compound	space group	case	method	result
wurtzite beryllium telluride	-	biaxially strained by -0.75% in the (0001) plane	PBE	strain-induced change in total energy 1.373 meV/atom; mean in-plane stress σ_∥ (positive = tensile) -1.087 GPa
Hg2 Pb3 Te5	C2/m	biaxially strained by -1.2% in the (100) plane	MACE-MPA-0 (machine-learned potential)	strain-induced change in total energy 1.665 meV/atom; mean in-plane stress σ_∥ (positive = tensile) -0.683 GPa
MnFeNi6	P4/mmm	+0.5% biaxial strain in the (100) plane	PET-OMat-S (machine-learned potential)	strain-induced change in total energy 0.384 meV/atom; mean in-plane stress σ_∥ (positive = tensile) 1.106 GPa
Bi1 K1 O6 Zr2	C2/m	biaxially strained by +1.5% in the (010) plane	MACE-MPA-0 (machine-learned potential)	strain-induced change in total energy 4.343 meV/atom; mean in-plane stress σ_∥ (positive = tensile) 2.445 GPa
chalcopyrite AgGaS2	I-42d	+2% biaxial strain in the (001) plane, other dimensions held	PET-OMAD-S+D3(BJ) (machine-learned potential)	strain-induced change in total energy 8.087 meV/atom; mean in-plane stress σ_∥ (positive = tensile) 3.030 GPa
titanium orthosilicate (TiSiO4)	Cmmm	uniaxial strain ∥ [100]: +2.4%	rigid-ion Morse (force field)	strain-induced change in total energy 5.174 meV/atom; uniaxial tensile stress (negative in compression) 7.154 GPa
cristobalite-type boron orthophosphate	-	biaxially strained by +1.6% in the (001) plane	PBEsol	strain-induced change in total energy 0.903 meV/atom; mean in-plane stress σ_∥ (positive = tensile) 1.304 GPa
Al1 In1 Sb2	P-4m2	biaxially strained by +0.5% in the (001) plane	PET-OMat-S (machine-learned potential)	strain-induced change in total energy 0.314 meV/atom; mean in-plane stress σ_∥ (positive = tensile) 0.302 GPa